DFT results

compound	case	theory	remark	thermochemical reaction threshold ΔE(0 K) [eV]
gas-phase DEA reaction SO2 + e⁻ → SO + O⁻	-	PBE0-D3(BJ)//ωB97X-D3(BJ)	not checked against measurements	3.94
dissociative (e,2e) reaction of gas-phase FeF2(CO)4 leading to neutral FeF(CO)4 and the F⁺ ion	-	PBE0-D3(BJ)//ωB97X-D3(BJ)	not checked against measurements; the double hybrid and the other functionals disagree; a ground state's spin is unsure	20.52
electron-induced dipolar dissociation of gaseous InF(OH)2 into F⁻ and In(OH)2⁺	-	ωB97M-V//ωB97X-D3(BJ)	not checked against measurements	8.95
gas-phase dissociative electron attachment e⁻ + Al(vinyl)2 → Al(vinyl)⁻ + C2H3	-	PBE0-D3(BJ)//ωB97X-D3(BJ)	not checked against measurements	2.04
the gas-phase dissociative ionization e⁻ + PO(OH)2 → P(OH)2⁺ + O + 2 e⁻	-	B2GP-PLYP-D3(BJ)//ωB97X-D3(BJ)	not checked against measurements	12.47
the gas-phase ion-pair formation e⁻ + RuH2F2 → RuH2F⁺ (rearranged) + F⁻ + e⁻	-	ωB97M-V//ωB97X-D3(BJ)	not checked against measurements	9.73
InH3⁺ (weakly bound cluster of fragments) + AsH3 + 2e⁻ product channel of electron collisions with InH3(AsH3) in the gas phase	-	CCSD(T)//ωB97X-D3(BJ)	not checked against measurements	9.92
gas-phase dissociative ionization e⁻ + InCl2(NMe2) → InCl2⁺ + NMe2 + 2 e⁻	-	CCSD(T)//ωB97X-D3(BJ)	not checked against measurements	10.60
the gas-phase dissociative electron attachment e⁻ + CCl2Br2 → CClBr2⁻ + Cl	-	CCSD(T)//ωB97X-D3(BJ)	not checked against measurements	0.60
the gas-phase dissociative electron attachment e⁻ + GeH3(NEt2) → GeH2(NEt2) + H⁻	-	PBE0-D3(BJ)//ωB97X-D3(BJ)	not checked against measurements	2.60
gas-phase DEA reaction Ti(O)H + e⁻ → TiH + O⁻	-	B2GP-PLYP-D3(BJ)//ωB97X-D3(BJ)	not checked against measurements	5.80
dissociative electron capture by gaseous AsHF to give AsH⁻ and atomic fluorine	-	PBE0-D3(BJ)//ωB97X-D3(BJ)	not checked against measurements	3.12
gas-phase dissociative ionization e⁻ + Sn(iPr)(NMe2) → Sn(NMe2) + iPr⁺ + 2 e⁻	-	ωB97M-V//ωB97X-D3(BJ)	not checked against measurements	9.31
gas-phase DEA reaction TaHCl2 + e⁻ → TaHCl + Cl⁻	-	CCSD(T)//ωB97X-D3(BJ)	not checked against measurements; a ground state's spin is unsure	1.75
dissociative ionization of gaseous GeH2(GeH3) by electron impact to give GeH2 + GeH3⁺ + 2 e⁻	-	ωB97M-V//ωB97X-D3(BJ)	not checked against measurements	9.70
dissociative electron capture by gaseous IrCl2 to give IrCl⁻ and atomic chlorine	-	PBE0-D3(BJ)//ωB97X-D3(BJ)	not checked against measurements; a ground state's spin is unsure	2.18
dissociative electron capture by gaseous RuO2Br to give RuOBr⁻ and atomic oxygen	-	r2SCAN-D4//ωB97X-D3(BJ)	not checked against measurements	2.96
gas-phase ion-pair formation e⁻ + Al(EtCp)Me → Al(EtCp)⁺ + CH3⁻ + e⁻	-	r2SCAN-D4//ωB97X-D3(BJ)	not checked against measurements	8.43
gas-phase ion-pair formation e⁻ + 1-C6H12 → CH2CHCH2CH2⁺ (rearranged) + C2H5⁻ + e⁻	parent molecule: 1-hexene	B2GP-PLYP-D3(BJ)//ωB97X-D3(BJ)	not checked against measurements	10.53
gas-phase DEA reaction WOBr2 + e⁻ → WOBr + Br⁻	-	PBE0-D3(BJ)//ωB97X-D3(BJ)	not checked against measurements; a ground state's spin is unsure	0.79
gas-phase dissociative ionization e⁻ + TaCl5(py) → TaCl4(py) + Cl⁺ + 2 e⁻	py: pyridine	r2SCAN-D4//ωB97X-D3(BJ)	not checked against measurements	16.94
dissociative electron capture by gaseous GeHFCl2 to give GeHCl2⁻ and atomic fluorine	-	PBE0-D3(BJ)//ωB97X-D3(BJ)	not checked against measurements	2.17
the gas-phase dissociative ionization e⁻ + ZnCl2(PH3) → ZnCl(PH3)⁺ + Cl + 2 e⁻	-	CCSD(T)//ωB97X-D3(BJ)	not checked against measurements	10.70
gas-phase dissociative ionization e⁻ + IrMe(CO)2 → IrMe(CO) + CO⁺ + 2 e⁻	-	ωB97M-V//ωB97X-D3(BJ)	not checked against measurements	16.18
electron-induced dipolar dissociation of gaseous MoH2Cl2 into H⁻ and MoHCl2⁺	-	CCSD(T)//ωB97X-D3(BJ)	not checked against measurements	10.50
the gas-phase dissociative electron attachment e⁻ + GeH(NMe2) → Ge(NMe2)⁻ + H	-	CCSD(T)//ωB97X-D3(BJ)	not checked against measurements; a ground state's spin is unsure	2.65
dissociative (e,2e) reaction of gas-phase YFCl2 leading to neutral YCl2 and the F⁺ ion	-	PBE0-D3(BJ)//ωB97X-D3(BJ)	not checked against measurements	24.06
the gas-phase dissociative ionization e⁻ + ZrOCl → ZrO⁺ + Cl + 2 e⁻	-	ωB97M-V//ωB97X-D3(BJ)	not checked against measurements	11.49
gas-phase dissociative ionization e⁻ + EtC≡CEt → CH3CH2CC⁺ (rearranged) + C2H5 + 2 e⁻	parent molecule: 3-hexyne	ωB97M-V//ωB97X-D3(BJ)	-	12.93
the gas-phase dissociative ionization e⁻ + IrH2Cl → IrHCl⁺ + H + 2 e⁻	-	r2SCAN-D4//ωB97X-D3(BJ)	not checked against measurements	12.10
the gas-phase dissociative electron attachment e⁻ + SnCl4(OH2) → SnCl3(OH2)⁻ (as loosely held pieces) + Cl	-	ωB97M-V//ωB97X-D3(BJ)	not checked against measurements	-0.64
gas-phase dissociative ionization e⁻ + Al(iBu) → Al + iBu⁺ (rearranged) + 2 e⁻	-	PBE0-D3(BJ)//ωB97X-D3(BJ)	not checked against measurements	9.13